Calculated properties

formula & symmetry & theory & result \\
\hline
cesium lithium zirconium sulfide (CsLiZrS3) & Cmcm, orthorhombic & r²SCAN & high-frequency dielectric constant 5.60; lowest zone-centre optical mode frequency 43 cm^-1; highest zone-centre vibrational frequency including the LO shift 505 cm^-1; average frequency ω_avg of the polar lattice vibrations 67 cm^-1 \\
NbNaBr3Cl5 & P1, triclinic & r²SCAN & high-frequency dielectric constant 4.02 \\
Nd2Ti2O7 (neodymium dititanate) & P2_1, monoclinic & r²SCAN & high-frequency dielectric constant 5.08; lowest optical phonon frequency 60 cm^-1; highest zone-centre vibrational frequency including the LO shift 846 cm^-1; highest principal index of refraction 2.29; largest principal value of Z*(Ti) 6.18 e \\
orthorhombic sodium tetrafluoroborate & - & r²SCAN & high-frequency dielectric constant 1.75; lowest optical phonon frequency 41 cm^-1; highest zone-centre vibrational frequency including the LO shift 1182 cm^-1; vibrational frequency of sodium moving in phase with its own copies 179 cm^-1 \\
northupite (Na3MgC2O6Cl) & - & r²SCAN & high-frequency dielectric constant 2.29; lowest optical phonon frequency 61 cm^-1; highest zone-centre vibrational frequency including the LO shift 1565 cm^-1; inverse effective dielectric constant (1/ε∞ − 1/ε_0) 0.259 \\
OsSbP & Pmn2_1, orthorhombic & r²SCAN & high-frequency dielectric constant 18.41; lowest zone-centre optical mode frequency 104 cm^-1; highest zone-centre vibrational frequency including the LO shift 463 cm^-1 \\
YSeF (yttrium fluoroselenide) & Pmmn, orthorhombic & r²SCAN & high-frequency dielectric constant 4.22 \\
B2SO6 & Ibam & r²SCAN & high-frequency dielectric constant 2.74 \\
K2BeC2O6 & C2, monoclinic & r²SCAN & high-frequency dielectric constant 2.21; lowest optical phonon frequency 75 cm^-1; highest zone-centre vibrational frequency including the LO shift 1616 cm^-1; inverse effective dielectric constant (1/ε∞ − 1/ε_0) 0.263 \\
lithium magnesium chloride (Li2MgCl4) & Pc, monoclinic & r²SCAN & high-frequency dielectric constant 2.35; lowest zone-centre optical mode frequency 59 cm^-1; highest zone-centre vibrational frequency including the LO shift 426 cm^-1 \\
matlockite (lead chlorofluoride) & - & r²SCAN & high-frequency dielectric constant 4.34 \\
RbIO3 (rubidium iodate) & R3m, rhombohedral & r²SCAN & high-frequency dielectric constant 3.31; lowest zone-centre optical mode frequency 78 cm^-1; highest zone-centre vibrational frequency including the LO shift 807 cm^-1; average frequency ω_avg of the polar lattice vibrations 95 cm^-1 \\
sodium gold telluride (NaAuTe2) & P4/mbm, tetragonal & r²SCAN & high-frequency dielectric constant 12.09 \\
thallium actinium telluride (TlAcTe2) & P6_3/mmc, hexagonal & r²SCAN & high-frequency dielectric constant 7.56 \\
Li2HfF6 (lithium hexafluorohafnate) & P-31m, trigonal & r²SCAN & high-frequency dielectric constant 2.23; lowest zone-centre optical mode frequency 157 cm^-1; highest zone-centre vibrational frequency including the LO shift 606 cm^-1 \\
BaMgF4 (barium magnesium fluoride) & Cmc2_1, orthorhombic & r²SCAN & high-frequency dielectric constant 2.23; lowest zone-centre optical mode frequency 55 cm^-1; highest zone-centre vibrational frequency including the LO shift 569 cm^-1 \\